Crystal  Case  Functional  Remark  Result
Ti–O bond cleavage in Ti(OH)₃-OTi(OH)₃ (a cluster model of TiO₂) by F⁻ in aqueous solution  6 further explicit waters, etchant at 1 mol/L, a path on which the metal first binds the new group  ωB97M-V/SMD//B3LYP-D4  this method missed its lab check; the metal has fewer neighbors than in many solids, so may react far more easily than its film; the metal may hold too few waters; ωB97M-V's barriers on metals are below measured ones; forms with a further bridge, which can be much lower, were left out  gas-phase electronic term ΔE‡_gas of the Gibbs energy of activation at 25 °C 104.4 kJ/mol; continuum solvation contribution to the Gibbs energy of activation at 25 °C -65.5 kJ/mol; contribution of the zero-point energy change to the free energy of activation at 25 °C -3.0 kJ/mol; thermal enthalpy component of the free energy barrier at 25 °C -0.4 kJ/mol; entropic contribution (−TΔS‡) to the Gibbs free energy of activation at 25 °C 0.7 kJ/mol
wet-etch step in which H₃PO₄ in water breaks the Zr-O bond of the ZrO₂ cluster model Zr(OH)₃-OZr(OH)₃  no further explicit waters, etchant at 1 mol/L, a path on which the metal first binds the new group  ωB97M-V/SMD//B3LYP-D4  this method missed its lab check; the metal has fewer neighbors than in many solids, so may react far more easily than its film; the metal may hold too few waters; ωB97M-V's barriers on metals are below measured ones; forms with a further bridge, which can be much lower, were left out  gas-phase electronic term ΔE‡_gas of the Gibbs energy of activation at 25 °C 38.5 kJ/mol; continuum solvation contribution to the Gibbs energy of activation at 25 °C 22.6 kJ/mol; contribution of the zero-point energy change to the free energy of activation at 25 °C -4.6 kJ/mol; thermal enthalpy component of the free energy barrier at 25 °C -2.5 kJ/mol; entropic contribution (−TΔS‡) to the Gibbs free energy of activation at 25 °C 4.5 kJ/mol
the aqueous cleavage of the Si-N bond of Si(NH2)3-NH2 (a cluster model of silicon nitride) by HF2⁻  1 further explicit water, etchant at 1 mol/L, associative path  ωB97M-V/SMD//B3LYP-D4  this method missed its lab check; with so few waters the barrier may be far off; ωB97M-V's Si-N barriers are far below those from measured etch rates  gas-phase electronic term ΔE‡_gas of the Gibbs energy of activation at 25 °C 17.7 kJ/mol; continuum solvation contribution to the Gibbs energy of activation at 25 °C -29.6 kJ/mol; contribution of the zero-point energy change to the free energy of activation at 25 °C 18.2 kJ/mol; thermal enthalpy component of the free energy barrier at 25 °C -1.7 kJ/mol; entropic contribution (−TΔS‡) to the Gibbs free energy of activation at 25 °C 51.8 kJ/mol
the aqueous cleavage of the Si-O bond of Si(OH)2F-OSiH3 (a cluster model of SiO2) by H3PO4 with H3O⁺  3 further explicit waters, etchant at 1 mol/L, its parts already together, associative path  ωB97M-V/SMD//B3LYP-D4  this method missed its lab check  gas-phase electronic term ΔE‡_gas of the Gibbs energy of activation at 25 °C 12.2 kJ/mol; continuum solvation contribution to the Gibbs energy of activation at 25 °C -25.1 kJ/mol; contribution of the zero-point energy change to the free energy of activation at 25 °C 21.4 kJ/mol; thermal enthalpy component of the free energy barrier at 25 °C -6.6 kJ/mol